Ta5WC6 (C2/m, monoclinic), neutral tantalum-site vacancy (V_{Ta}) (site 3 of 3), 36-atom cell by BLYP => density of states within about 0.4 eV of the Fermi level 0.277 states/eV per atom
Ba3Ru2O7 (I4/mmm, tetragonal), neutral barium-site vacancy (V_{Ba}) (9-fold site), 24-atom cell by GAM => density of states within about 0.4 eV of the Fermi level 0.295 states/eV per atom, spin polarisation near the Fermi level -31.69 %, largest spin moment on one atom 1.818 μB
V5GaGe2 (C2/c, monoclinic), neutral germanium on the gallium site (Ge_{Ga}), 32-atom cell by DFT-HSE06 => density of states within about 0.4 eV of the Fermi level 0.538 states/eV per atom
Ru3Rh2Co5 (P3m1), Ga substituting for Co (site 5 of 5), 20% Ga by OFR2 => density of states within about 0.4 eV of the Fermi level 1.130 states/eV per atom, spin polarisation near the Fermi level -7.25 %, net spin moment of the cell 5.577 μB, largest spin moment on one atom 1.804 μB
Pd3In7 (Im-3m, cubic), cadmium-on-indium substitution (Cd_{In}) (4-fold site), 1 in 28 by DFT-r2SCAN (remark: doubtful) => density of states within about 0.4 eV of the Fermi level 0.242 states/eV per atom
Ba2Mg3In4Al (C222) by DFT-HSE06 => density of states within about 0.4 eV of the Fermi level 0.381 states/eV per atom
HfMnInS3 (Cmcm, orthorhombic), neutral indium-site vacancy (V_{In}), 36-atom cell by r2SCAN+rVV10 (remark: not the ground state) => density of states within about 0.4 eV of the Fermi level 0.237 states/eV per atom, spin polarisation near the Fermi level -92.12 %, net spin moment of the cell 25 μB, largest spin moment on one atom 3.941 μB
Cd6TeSe5 (P1, triclinic) by DFT-PBEsol => density of states within about 0.4 eV of the Fermi level 0.068 states/eV per atom, energy of mixing from CdTe and CdSe in the P3121 structure 7.613 meV/atom
K2NiF4-type distrontium ruthenate, rhodium-on-ruthenium substitution (Rh_{Ru}), 1 in 5 by DFT-HSE06 => density of states within about 0.4 eV of the Fermi level 0.078 states/eV per atom, spin polarisation near the Fermi level -97.11 %, net spin moment of the cell 9 μB, largest spin moment on one atom 1.358 μB
Ba5Al5P (P-6m2, hexagonal), neutral phosphorus on the aluminum site (P_{Al}) (6-fold site), 44-atom cell by DFT-HSE06 => density of states within about 0.4 eV of the Fermi level 0.361 states/eV per atom
PdNb2S4Se2 (C2/m), Au substituting for Pd, 1 in 5 by HSE06+D3(BJ) => density of states within about 0.4 eV of the Fermi level 0.134 states/eV per atom
MgLa2YO (P4/mmm, tetragonal), nitrogen-on-oxygen substitution (N_{O}), 1 in 6 by DFT-PBEsol => density of states within about 0.4 eV of the Fermi level 0.825 states/eV per atom